First-principles data

Compound; System; Functional; Remark; Integrated s spin density within the atom's PAW sphere [electrons]; Atomic p spin population (PAW sphere) [electrons]; Atomic d spin population ρd within the PAW radius [electrons]
amorphous InGaZnO4 of low density (5.53 g/cm³); "In atom (neighbours O at 2.08, 2.16, 2.21, 2.25, 2.25 and 2.35 Å; nearest metal Ga at 3.09 Å; 4.0 Å from the defect) at an O vacancy with one H 2.1 Å away (charge 0; as H on metal; the missing O was bonded to 2 In and 1 Zn; the metals nearest to the vacant site are In at 2.1 Å, In at 2.1 Å, Zn at 2.4 Å, Zn at 3.6 Å and Zn at 3.6 Å)"; HSE06 on r2SCAN geometries; "a learned potential made the glass; the structure isn't a minimum in HSE06; it may ionize in a larger cell; this form is never the stable one in HSE06"; 0.002; -0.001; 0.000